Computed values

[r2SCAN+rVV10] Al3AsSb2 (No. 115): effective mass of electrons = 0.20 m_0
[MS1] ScAlTa2O8 (No. 65): effective mass of electrons = 1.10 m_0
[optB88-vdW] BaSrTa4O12 (No. 10): effective mass of electrons = 0.97 m_0
[vdW-DF3-opt2] MgCdO2 (No. 160): effective mass of electrons = 0.19 m_0
[SOGGA] MgGa2Se4 (magnesium gallium selenide) (No. 111): effective mass of electrons = 0.15 m_0
[r2SCAN+D3(BJ)-ATM] Ca2Zr3O8 (C2/m): effective mass of electrons = 1.10 m_0
[DFT-r2SCAN] BAl4Sb5 (No. 82) (remark: doubtful): effective mass of electrons = 0.31 m_0
[TASK] Sr2ScSbO6 (No. 87): effective mass of electrons = 0.56 m_0
[LAK] Ag2Ga2SeTe3 (No. 5): effective mass of electrons = 0.10 m_0
[DFT-PBEsol] BAl2P2As (No. 119): effective mass of electrons = 0.31 m_0
[DFT-r2SCAN] In3GaAlP5 (No. 160): effective mass of electrons = 0.13 m_0
[rev-vdW-DF2] RbNa2BN2 (I4/mmm): effective mass of electrons = 0.40 m_0
[DFT-HSE06] Sr2ScNbO6 (Fm-3m): effective mass of electrons = 0.59 m_0
[r2SCAN+D3(BJ)] Na2YScS4 (No. 10) (remark: doubtful): effective mass of electrons = 0.68 m_0
[r2SCAN+D3(BJ)-ATM] Cs2CdSe2 (No. 72): effective mass of electrons = 0.28 m_0
[DFT-HSE06] Cs2PbClI3Br2 (No. 42): effective mass of electrons = 0.27 m_0
[DFT-r2SCAN] In2Ga4AsP3Sb2 (No. 5): effective mass of electrons = 0.05 m_0
[DFT-PBEsol] NaInS2 (No. 156): effective mass of electrons = 0.20 m_0
[DFT-HSE06] ilmenite-type CaPbO3 (R-3): effective mass of electrons = 0.38 m_0
[PBEsol+SOC] RbIrTe2 (No. 164): effective mass of electrons = 0.29 m_0
[PBEsol+D3(BJ)] GaPSe4 (No. 112) (remark: doubtful: it relaxed to a cell whose proportions differ from the given one's by over 8%): effective mass of electrons = 0.52 m_0
[PBEsol+SOC] K2CuIrH6 (P-3m1): effective mass of electrons = 0.73 m_0
[HLE17] K2NaH3F6 (No. 12): effective mass of electrons = 0.70 m_0
[mBEEF] Ag3Tl2BiO6 (No. 12): effective mass of electrons = 1.23 m_0